First-principles data

Formula & Space group & System & Method & Remark & Result \\
\hline
a single Pt adatom on Cu(110) under 1.5% of biaxial tension & - & - & transition-state theory on r2SCAN+rVV10 & not checked against measurements; the prefactor is assumed, and may be tenfold off & rate per path of exchange with a surface atom (25 °C) 1.5e+06 s⁻¹; rate per path of exchange with a surface atom (100 °C) 2.5e+07 s⁻¹; rate per path of exchange with a surface atom (250 °C) 6.3e+08 s⁻¹; rate per path of exchange with a surface atom (400 °C) 3.7e+09 s⁻¹ \\
elemental silicon (Si) & Fd-3m & 90° Shockley partial dislocation with an S interstitial, Burgers vector 1/6⟨112⟩, line along ⟨110⟩, glide plane (111), core structure: glide set, with the single-period reconstruction, one defect per 15.4 Å of line & r2SCAN & - & distance from S to its nearest atom (in the bulk, charge 0) 2.10 Å; Löwdin charge of S (in the bulk, charge 0) -0.22 e; relaxation volume (in the bulk, charge 0) 18.8 Å³ \\
bare Co(0001) & - & surface Co atom (bonded to 2 H and 9 Co; 0.1 Å above the adsorbate-free surface's top heavy atom) beside the adsorbed product of the step H2 → H* + H* (H2 dissociates at a bond to H), coverage 1.19 per nm² & r2SCAN ΔSCF on r2SCAN+rVV10 geometries & the product may have lower forms; about the mean of a spin-split line & core-level Co 2p3/2 binding-energy shift (relative to the substrate's own line) -0.04 eV; initial-state part of the Co 2p3/2 shift (relative to the substrate's own line) -0.07 eV; final-state (screening) part of the Co 2p3/2 shift (relative to the substrate's own line) 0.03 eV \\
alpha-TeO2 & P41212 & Pt on Te's site & HSE06 & - & emission width at 300 K (electron capture at charge -1) 0.69 eV \\
hydroxylated w-ZnO(10-10), 3.0 OH_t + 3.0 OH_b + 3.0 H$_2$O per nm² & - & surface O atom (bonded to H and Zn, and to Zr of the adsorbate; accepting an H bond from O; 0.1 Å above the adsorbate-free surface's top heavy atom) beside the adsorbed product of the step O-H* + Zr(NMe2)4 → O-Zr(NMe2)3* + HNMe2, 0.75 nm⁻² coverage & PBEsol ΔSCF on r2SCAN+rVV10 geometries & its lab check passed, but had no case like this; the product may have lower forms & core-level O 1s binding energy (from the vacuum level of the adsorbate-free surface, calibrated to one measured line) 536.44 eV; core-level O 1s binding-energy shift (relative to the substrate's own line) 1.39 eV \\
GaN(0001) surface with 3/4 ML NH$_2$ and 1/4 ML NH$_3$ atop Ga, after substitution of Br for 2.9 NH$_2$ per nm² & - & 1.05 nm² surface cell & HSE06//r2SCAN+rVV10 & a rebuilt layer, which a real surface needn't reach; the polar slab has an unscreened field & shift of the vacuum level from the unmodified surface (against the potential deep in the slab) 1.23 eV \\
Hf$_{0.5}$Zr$_{0.5}$O$_2$ (polar orthorhombic Pca2₁) doped with Ca on 6.25% of the cation sublattice and charge-balanced by vacancies on 3.12% of O sites & - & ε = +2% (biaxial), (111) film, Hf$_{15}$Zr$_{15}$Ca$_2$O$_{62}$ SQS supercell, uniform P reversal, oxygen moving across the cation planes via a Pbcm structure & r2SCAN & the same calculation in r2SCAN+rVV10 missed its lab check; real films switch at far lower fields & intrinsic coercive field from the path's steepest slope (forward) 18.8 MV/cm; intrinsic coercive field from the path's steepest slope (backward) 18.3 MV/cm \\
hydroxylated monoclinic HfO$_2$ (001) facet with 7.6 μ-OH groups per nm² & - & surface O atom (bonded to 2 Hf, and to Zr of the adsorbate; 0.1 Å below the adsorbate-free surface's top heavy atom) beside reacted Zr(NMe2)4 (turned into C8H26N4Zr (with H2 from the slab, on O)), 0.95 nm⁻² coverage & HSE06 ΔSCF on r2SCAN+rVV10 geometries & its lab check passed, but had no case like this; other products may be lower & core-level O 1s binding energy (from the vacuum level of the adsorbate-free surface, calibrated to one measured line) 535.40 eV; core-level O 1s binding-energy shift (relative to the substrate's own line) 0.09 eV \\
amorphous Ga-Zn oxide (Ga:Zn = 1:2) & - & Ga atom (bonded to 4 O; 2.61 Å from the defect) at interstitial H (charge -1; as a hydroxyl; nearest metals Ga at 2.3 Å, Zn at 2.4 Å, Ga at 2.6 Å, Ga at 2.7 Å and Zn at 2.8 Å) & r2SCAN & such values missed their lab check; a learned potential made the glass; it may ionize in a larger cell; metals trap two of the electrons, and in HSE06 such forms are almost never as stable as charge +1 & quadrupole coupling C_Q of ⁷¹Ga 22.6 MHz; field-gradient asymmetry η 0.35 \\
gaseous VPhCl3 & - & name: trichloro(phenyl)vanadium & B2GP-PLYP-D3(BJ)//ωB97X-D3(BJ) & not checked against measurements & vertical ionization energy 7.75 eV; adiabatic ionization energy 7.61 eV; vertical electron affinity 2.77 eV; adiabatic electron affinity 3.23 eV \\
Pd in place of one Cu atom 1.0 Å below the Al-terminated θ-CuAl2(001) surface & - & - & BEEF-vdW on rescaled rev-vdW-DF2 geometries & the same calculation in rev-vdW-DF2 missed its lab check on pure metals & substitution energy (Pd taken from solid Pd, Cu returned to solid Cu) -1.29 eV; segregation energy (from the like site 3.5 Å deep, negative if this site is favored) -0.17 eV \\
3C-carborundum & F-43m & Cu replacing Si (Cu$_{\mathrm{Si}}$), spin magnetic moments of 2 and 3 μB in charge states +1 and 0, respectively & r2SCAN & the spin is unsure; such barriers missed their lab check, and real ones can be far lower & classical capture barrier from the configuration-coordinate curves (hole capture at charge 0) 0.01 eV; Marcus capture barrier (hole capture at charge 0) 0.01 eV \\
transition state of nitrogen in-diffusion at the Ni–Si-terminated NiSi(010) surface & - & axes b < a < c, the most weakly bound atom of an adsorbed layer of 5.2 N atoms/nm² (3 per cell), with the others left on the surface, between its most stable site up to 2.15 Å deep and that 2.15 to 4.3 Å deep & rev-vdW-DF2 & - & height of N above the clean surface's top atoms -2.67 Å; distance from N to the nearest Si 1.77 Å; distance from N to the nearest Ni 1.89 Å; distance from N to the nearest other N of the layer 4.19 Å; Bader charge of N -1.90 e \\
reactant complex of the gas-phase protolysis MoHCp2I + HI → MoCp2I2 + H2 & - & singlet state & ωB97X-D3(BJ) & - & Mo-H distance (bond that the reaction breaks) 1.67 Å; Mo-H Mayer bond order (bond that the reaction breaks) 0.79; H-I distance (bond that the reaction breaks) 1.63 Å; H-I Mayer bond order (bond that the reaction breaks) 0.89; Mo-I distance (bond that the reaction forms) 4.41 Å; Mo-I Mayer bond order (bond that the reaction forms) 0.04 \\
reaction NiCp(NO)* → Ni(cyclo[CCHCHCHCH])(NO)* + H* on Si-terminated NiSi2(111) precovered with 7.8 Cl per nm² & - & surface cell area 1.15 nm² & r2SCAN+rVV10//rev-vdW-DF2 & the same calculation in rev-vdW-DF2 missed its lab check on clean surfaces' barriers; an adsorbed state may be short-lived; the surface itself rearranges; the layer rearranges into a higher form than its reference, and a lower one may exist & activation barrier from the adsorbed reactant 2.35 eV \\
rock salt ZnO with Li on 4.17% of the cation sites and Y on 4.17% of the cation sites & - & stress-free, one quasi-random Zn44Li2Y2O48 cell & r2SCAN+rVV10 & - & mean Bader charge of Zn 1.33 e; mean Bader charge of Y 2.17 e; mean Bader charge of Li 0.90 e; mean Bader charge of O -1.35 e \\
reaction Ru(Me-amd)2(CO)2* → Ru(CH3NC(CH3)NCH2)(Me-amd)(CO)2* + H* on Ru(0001) precovered with 10.1 H per nm² & - & 1.59 nm² cell, Me-amd: N,N'-dimethylacetamidinate & optB88-vdW//rev-vdW-DF2 & the same calculation in rev-vdW-DF2 missed its lab check on clean surfaces' barriers; a stray imaginary mode, so a lower structure may lie near; the search may have missed a lower arrangement of the layer & activation barrier from the adsorbed reactant 0.72 eV; energy of the transition state relative to the gas-phase reactant -2.85 eV \\
splitting of the Si–N linkage of SiH(OH)$_2$-NHSiH$_3$ (a molecular model of silicon nitride) by a pair of HF molecules in aqueous media & - & 3 more waters included explicitly, 1 mol dm⁻³ etchant with its components already associated, proceeds associatively & ωB97M-V/C-PCM//B3LYP-D4 & this method missed its lab check; in ωB97M-V/SMD it lies below a neighboring minimum, so is no barrier from that side & Gibbs energy of the second transition state relative to the separated reactants (Si-N breaks, 25 °C) -16.6 kJ/mol \\
Ta2Si & I4/mcm & added Ta atom, having taken the site of one Si, which it pushed off & RPBE + dilute-defect thermodynamics & not checked against measurements & effective formation energy at low temperature (stoichiometric crystal) 7.15 eV \\
indium gallium oxide (amorphous, 1 In per 1 Ga) & - & O atom (neighbours Ga at 1.87 Å (which has 4 O), Ga at 2.00 Å (5 O), In at 2.11 Å (4 O), In at 2.56 Å (5 O)), quenched structure 5, no defects & r2SCAN & not checked against measurements; a learned potential made the glass & initial-state O 1s binding-energy shift (relative to its element's mean in the defect-free film) 0.47 eV \\
formation of neutral [Pb(C$_6$H$_4$O$_2$)(H$_2$O)$_2$] and H⁺ from the [Pb(C$_6$H$_5$O$_2$)(H$_2$O)$_2$]⁺ cation in water & - & ligand, in any protonation state: catecholate & ωB97M-V/SMD//B3LYP-D4 with 12 explicit outer waters & this method missed its lab check; the method's mean absolute error on like measurements is 1.6 log units & pKa at 25 °C 3.9; standard Gibbs energy of reaction at 25 °C 22.0 kJ/mol \\
diamond-cubic Ge & Fd-3m & Cu on Ge's site, at the measured lattice, charge -1, spin 1, about C3v symmetry, nucleus: Ge with 4 Ge at 2.45 to 2.46 Å, 6.15 Å from the atom with the most spin, mean of 6 alike & HSE06 & the ground state is unsure; probably depends on the cell's size; sensitive to the k-mesh & net spin on the atom (in its Voronoi cell) 0.034 electrons; net s spin on the atom (in its PAW sphere) 0.002 electrons; net p spin on the atom (in its PAW sphere) 0.020 electrons; net d spin on the atom (in its PAW sphere) 0.001 electrons \\
β-gallium sesquioxide & C2/m & Ca–Ga complex (Ca$_{\mathrm{Ga}}$–Ga$_{\mathrm{i}}$), charge +1, spin 1/2, on the Ga site with 6 O at a mean 2.00 Å, about C1 symmetry, nucleus: Ga with 4 O at 1.86 to 1.93 Å and 1 Ga at 2.47 Å, part of the defect, 2.47 Å from the atom with the most spin & DD-PBE0 on HSE06 geometries & this charge is never the stable one & quadrupole coupling eQVzz/h of ⁶⁹Ga 23.8 MHz; net spin on the atom (in its Voronoi cell) 0.185 electrons \\
the aqueous cleavage of the Si-Si bond of SiF3-SiH(SiH3)2 (a cluster model of silicon) by HF2⁻ & - & 3 further explicit waters, etchant at 1 mol/L, associative path & PBE0-D3(BJ)/SMD//B3LYP-D4 & this method missed its lab check; the change with temperature is unreliable & log10 of the Eyring rate per bond in s⁻¹ (80 °C, 1 mol/L of etchant) 5.2 \\
Cr substituting for Al at the Σ3 (111)[1-10] symmetric tilt grain boundary in RhAl with the CsCl structure & - & most favorable segregation site, 1 solute per 0.61 nm² & r2SCAN & - & shortest Cr-Rh distance from the solute 2.60 Å; shortest Cr-Al distance from the solute 2.81 Å; Hirshfeld magnetic moment of the Cr solute 3.16 μB; Voronoi volume of the Cr solute 13.6 Å³ \\
monoclinic zirconium(IV) oxide & - & N–Nb complex (N$_{\mathrm{O}}$–Nb$_{\mathrm{Zr}}$), charge -1, spin 1/2, on the O site with 4 Zr at a mean 2.21 Å, about C1 symmetry, nucleus: Zr with 7 O at 2.05 to 2.28 Å, 3.43 Å from the atom with the most spin & HSE06 & hardly checked against measurements for such a metal; the isotropic part lacks core polarization & axial ⁹¹Zr hyperfine coupling b (A∥ = a + 2b) 0.52 MHz \\
gas-phase ion-pair formation e⁻ + GaMe2(iPr-amd) → GaMe2⁺ + iPr-amd⁻ + e⁻ & - & iPr-amd: N,N'-diisopropylacetamidinato & r2SCAN-D4//ωB97X-D3(BJ) & not checked against measurements & thermochemical threshold energy at 0 K 8.30 eV \\
SiO$_2$/GaN(1-100) interface with a nearby oxygen vacancy & - & site in the amorphous SiO$_2$ film, 4.5 Å off interface 1, CN = 2 (Si) & HSE06 & one site in one model; a metastable level; not converged with the cell's size; this method missed its lab check & transition level above valence band of GaN (+2/+1) 1.47 eV; transition level below conduction band of GaN (+2/+1) 1.74 eV; transition level above valence band of amorphous SiO2 (+2/+1) 2.51 eV; transition level below conduction band of amorphous SiO2 (+2/+1) 4.96 eV \\
antimony-doped CdTe (F-43m) with a dopant concentration of 4.5×10²⁰ atoms/cm³ (3.12% of the tellurium replaced) & - & periodic dopant array, charge state q = 0, cell fixed to the undoped r2SCAN+rVV10 lattice, no SOC & r2SCAN & not checked against measurements & number of free holes per dopant 1 \\
amorphous In-Ga-Zn oxide (In:Ga:Zn = 2:1:3) & - & O atom (bonded to 1 In, 1 Ga and 2 Zn; 3.90 Å from the defect) at interstitial H (charge +1; as a hydroxyl; nearest metals Zn at 2.6 Å, Ga at 2.8 Å, In at 2.8 Å, In at 2.8 Å and Ga at 2.9 Å) & r2SCAN & such values missed their lab check; a learned potential made the glass; includes a lasting rearrangement of the glass & quadrupole coupling C_Q of ¹⁷O 1.81 MHz; field-gradient asymmetry η 0.71 \\
CoCl2(10-14) & - & reaction Co(N2H4)* + 2 Cl* → Co vacancy + CoCl2(N2H4)(g) at a top Co atom (originally bonded to 5 Cl), 1.49 nm² cell & r2SCAN+rVV10 & not checked against measurements & desorption energy of the etch product 2.78 eV \\
amorphous HfO2 on amorphous In2O3 & - & O vacancy (charge +2; 2.6 Å into the amorphous In2O3 from the interface; nearest its centre are O at 2.0 Å, In at 2.1 Å and O at 2.3 Å) in a stack & PBEsol on HSE06 geometries & atoms' shifts narrowly missed their lab check; one small model of the interface; includes a wider rearrangement of the stack & initial-state O 1s binding-energy shift caused by the defect (one atom 3.7 Å from the defect's centre) 0.26 eV; initial-state In 3d binding-energy shift caused by the defect (one atom 3.7 Å from the defect's centre) 0.28 eV; initial-state O 1s binding-energy shift caused by the defect (one atom 3.8 Å from the defect's centre, the lower in value of 2 sorts there) 0.51 eV; initial-state O 1s binding-energy shift caused by the defect (one atom 3.8 Å from the defect's centre, the higher in value of 2 sorts there) 0.97 eV \\